compound & case & theory & remark & result \\
\hline
gas-phase reaction Al(CH3)Br2 → Al(CH3)Br + Br & - & ωB97M(2)//PBE0-D3(BJ) & not checked against measurements & heat of reaction, ΔH, at 298 K 426.5 kJ mol⁻¹ \\
SbBr3 adsorbed on α-cristobalite SiO2(101) with 4.9 single silanols per nm² & coverage 0.61 per nm², intact & r²SCAN+rVV10 & - & shortest Sb-O bond length between adsorbate and surface 2.70 Å; smallest H-acceptor separation among surface-donated O-H···Br hydrogen bonds 2.42 Å; maximum change in Br–Sb bond length upon adsorption 0.080 Å \\
reaction WO2Cl2(g) → WOCl2(g) + O(g) & - & PBE0-D3(BJ)//ωB97X-D3(BJ) & not checked against measurements; a ground state's spin is unsure & bond dissociation energy at 0 K 6.90 eV \\
unmodified tungsten (110) & ordered monolayer of the carboxylic acid C19H38O2 (R-COOH → RCOO* + ½ H2, R = octadecyl), grafting density 4.04 molecules/nm², 2 per simulation cell & r²SCAN+rVV10 on rev-vdW-DF2 geometries & not checked against measurements & reaction energy per molecule relative to the uncoated surface and gas-phase molecules (negative = favorable) -3.75 eV; bare-substrate work function 5.01 eV \\